Q: What does PBEsol on HSE06 geometries give for a pair made of a substitutional La impurity at the Zr site and a substitutional Ta impurity at the Zr site in m-zirconium oxide (charge +1, spin 1/2, about C1 symmetry, nucleus: O with 3 Zr at 2.06 to 2.16 Å, 2.79 Å from the atom with the most spin) (remark: a lower, rearranged state exists; the sign means little, as η is near 1)?
A: The quadrupole coupling eQVzz/h of ¹⁷O is -0.53 MHz.

Q: What does r²SCAN on HSE06 geometries give for Si on Hf's site next to interstitial N in monoclinic HfO2 [P21/c] (charge +2, spin 1/2, about C1 symmetry, nucleus: O with 1 N at 1.32 Å and 3 Hf at 2.26 to 2.74 Å, 1.32 Å from the atom with the most spin)?
A: The quadrupole coupling eQVzz/h of ¹⁷O is -13.1 MHz and the net spin on the atom (in its Voronoi cell) is 0.128 electrons.

Q: What does r²SCAN on HSE06 geometries give for Ca on Al's site next to Zr on Al's site in alpha-Al2O3 [R-3c] (charge +1, spin 1/2, about C1 symmetry, nucleus: O with 4 Al at 1.87 to 2.19 Å and 1 O at 2.12 Å, with the most spin)?
A: The quadrupole coupling eQVzz/h of ¹⁷O is -7.25 MHz and the net spin on the atom (in its Voronoi cell) is 0.446 electrons.

Task: estimate the r²SCAN on HSE06 geometries result for a pair made of a substitutional Al impurity at the Hf site and a substitutional N impurity at the O site in hafnium zirconate [#7] (polar orthorhombic phase, Hf and Zr in alternate (001) planes, charge -1, spin 1/2, on the O site with 2 Hf and 1 Zr at a mean 2.11 Å, about C1 symmetry, nucleus: O with 1 Hf at 2.02 Å and 2 Zr at 2.02 to 2.12 Å, 2.9 Å from the atom with the most spin) (remark: this charge is never the stable one).
Answer: quadrupole coupling eQVzz/h of ¹⁷O -1.01 MHz and net spin on the atom (in its Voronoi cell) 0.018 electrons

Task: estimate the r²SCAN on HSE06 geometries result for a substitutional Y impurity at the Ge site in alpha-quartz germanium oxide [#152] (charge +2, spin 3/2, about C1 symmetry, nucleus: O with 1 Ge at 1.79 Å, with the most spin) (remark: a lower, rearranged state exists; a state with opposed spins is lower; the ground state is unsure).
Answer: quadrupole coupling eQVzz/h of ¹⁷O -14.0 MHz and net spin on the atom (in its Voronoi cell) 1.018 electrons

Q: What does DFT-HSE06 give for a pair made of a substitutional La impurity at the Hf site and a substitutional La impurity at the Hf site in zircon-type hafnium orthosilicate (charge -1, spin 1/2, about C2h symmetry, nucleus: O with 1 Si at 1.60 Å, 1 Hf at 2.09 Å and 1 La at 2.50 Å, 2.47 Å from the atom with the most spin, mean of 2 alike) (remark: the sign means little, as η is near 1)?
A: The quadrupole coupling eQVzz/h of ¹⁷O is 3.10 MHz and the field-gradient asymmetry η is 0.99.

Task: estimate the r²SCAN on HSE06 geometries result for F on O's site next to Zr on La's site in hexagonal La2O3 [P-3m1] (charge -1, spin 1/2, on the O site with 6 La at a mean 2.73 Å, about C1 symmetry, nucleus: O with 4 La at 2.31 to 2.38 Å, 2.38 Å from the atom with the most spin) (remark: the cell is far too small for this state).
Answer: quadrupole coupling eQVzz/h of ¹⁷O 0.86 MHz and net spin on the atom (in its Voronoi cell) 0.067 electrons

Q: What does r²SCAN on HSE06 geometries give for C on O's site next to Zr on Si's site in alpha-quartz SiO2 [P3221] (charge +1, spin 1/2, about C1 symmetry, nucleus: O with 1 C at 1.35 Å and 1 Si at 1.65 Å, 1.35 Å from the atom with the most spin) (remark: a lower, rearranged state exists)?
A: The quadrupole coupling eQVzz/h of ¹⁷O is -9.43 MHz and the net spin on the atom (in its Voronoi cell) is 0.126 electrons.